amorphous SiO2 with 4.1 OH per nm², reaction O-H* + SiMe3(OMe) → O-SiMe3* + MeOH (SiMe3(OMe) = methoxytrimethylsilane), 1.45 nm² cell by optB88-vdW//r2SCAN+rVV10 (remark: r2SCAN+rVV10 missed its lab check on barriers; one patch of a glass that a learned potential made; the slab has a lower form) => barrier height measured from the adsorbed state 1.50 eV, ΔE‡ relative to the separated reactants 0.25 eV
indium gallium zinc oxide (InGaZnO₄) (P2/m), gallium-on-zinc antisite adjacent to nitrogen replacing oxygen (GaZn–NO), Ga and Zn ordered in rows, charge +1, spin 1/2, on the O site with 2 Ga and 2 Zn at a mean 2.03 Å, about Cs symmetry, nucleus: Ga with 3 O at 1.86 to 1.91 Å and 1 N at 1.93 Å, part of the defect, 1.93 Å from the atom with the most spin by DD-PBE0 on HSE06 geometries (remark: the isotropic part lacks core polarization) => Fermi contact term for ⁶⁹Ga -122 MHz, dipolar hyperfine coupling T(⁶⁹Ga) (A∥ = A_iso + 2T) 1.82 MHz
reaction CH3C(CH3)CHC(CH3)CH3* → Hdmpd* + H* on Ru(10-11), Hdmpd: 2,4-dimethyl-1,3-pentadiene by RPBE//rev-vdW-DF2 (remark: the top lies below the separated reactants or products) => transition-state energy relative to the adsorbed reactant -0.07 eV
hydroxyl-covered monoclinic HfO₂(1̄11) with OH densities of 2.3 nm⁻² (terminal) and 2.3 nm⁻² (bridging), Cl atom (bonded to Cl; accepting an H bond from O) of intact adsorbed Cl2, surface coverage 0.76 nm⁻² by r2SCAN on r2SCAN+rVV10 geometries (remark: less sure, as electrons probably drifted into a level that the hole pulls down) => net Bader charge of the core-ionized chlorine atom, core-hole charge included 0.28 e, Bader electrons gained by the adsorbate upon core-hole creation (overestimates the charge transfer) 0.43